Calculated properties

With HISS, we obtain for O_i in the interfacial region of SiO2 on Si(001) (0.4 Å into the Si from interface 1, bonded to 2 Si at charge +2, bonded to 2 Si at charge -2) (remark: one site in one model; one charge is only metastable; includes a wider rearrangement of the stack; its rebonding leaves an atom further out short of a bond; the defect moves or rebonds away from this site; the same calculation in HSE06 missed its lab check) a transition level above valence band of Si (0/-1) of 3.74 eV and a transition level above valence band of Si (0/-2) of 2.69 eV. Calculations on a Si monovacancy near the interface between HfO2 and Si(001) (0.3 Å into the Si from interface 2, the lower (001) face of Si against HfO2, at a site bonded to 2 O + 2 Si) with HISS (remark: one site in one model; one charge is only metastable; includes a wider rearrangement of the stack; not converged with the cell's size; the same calculation in HSE06 missed its lab check) yield a transition level above valence band of Si (0/-2) of 1.62 eV, a transition level above valence band of Si (-1/-2) of 1.64 eV and a transition level above valence band of Si (-2/-3) of 2.41 eV. Calculations on near-interface N vacancy in Si3N4/Si(001) (2.3 Å into the amorphous Si3N4 from interface 2, at a site bonded to 3 Si) with HISS (remark: one site in one model; includes a wider rearrangement of the stack; the carrier is trapped on other atoms nearby; its rebonding leaves an atom further out short of a bond; the same calculation in HSE06 missed its lab check) yield a transition level above valence band of Si (+1/0) of 0.95 eV and a transition level above valence band of Si (0/-1) of 1.19 eV.